Simulation summary

[G0W0 with spin-orbit coupling] trigonal SrSiTeO6 (P312, #149): theoretical band gap = 6.68 eV
[r2SCAN] rhombohedral Be3Si3O6N2 (R3, #146): bulk modulus = 188 GPa
[PBEsol] tetragonal SrRh2B2 (I4/mmm, #139): net magnetic moment = 0.00 μB per atom
[r2SCAN, from the optical spectrum] trigonal BSb3N (P321, #150): plasma energy of the free electrons = 2.71 eV
[a model fitted to full electron-phonon transport (PBEsol, on bands fitted to HSE06's)] CdI2-type SnSe2 (remark: not converged): best power factor with electrons, as a mean over directions, by a model fitted to full matrix elements = 21 μW/(cm K²)
[r2SCAN] orthorhombic Zn2AlTaN4 (Pna2_1, #33): lattice thermal conductivity in its best direction at 300 K by the Boltzmann equation in r2SCAN = 40.43 W/(m K)
[r2SCAN] D022 TiAl3 (I4/mmm, #139): formation energy = -0.43 eV per atom [measured: formation enthalpy -145.2 kJ/mol (from fcc Al and alpha-Ti)]
[PBEsol] Na2Zn15Al2 (R-3m): shear modulus = 35 GPa, Young's modulus = 89 GPa
[r2SCAN+rVV10] monoclinic NaAgGaAlO4 (Pc, #7): volume = 12.8 Å³ per atom
[r2SCAN] trigonal Ag5Au5Ga2Al33N35 (P3m1, #156): density = 5.53 g/cm³, energy above competing phases = 31 meV/atom, cohesive energy = 5.40 eV/atom, states at Fermi level = 0.04 per eV per atom
[r2SCAN+U] orthorhombic Ba10Mg2Al2OsTa2W3O30 (Immm, #71): static dielectric constant = 31.8
[r2SCAN] cubic La8BiS7 (Fm-3m, #225): net magnetic moment = 0.00 μB per atom